DFT results

formula & case & method & remark & XPS chemical shift of Ru 3d5/2 from the substrate component [eV] \\
\hline
clean RuAl(110) slab & surface Ru atom (bonded to 6 Al and 4 Ru, and to C of the adsorbate; 0.1 Å above the adsorbate-free surface's top heavy atom; Ru-Al 2.53 to 2.67 Å, Ru-Ru 2.93 to 3.08 Å, Ru-adsorbate C 1.87 Å) beside reacted W(CO)6 (split into C4O4W (on Al and Ru) and 2 × CO (on Ru)), coverage 1.00 per nm² & RPBE ΔSCF on r²SCAN+rVV10 geometries & its lab check passed, but had no case like this; other products may be lower & 0.55 \\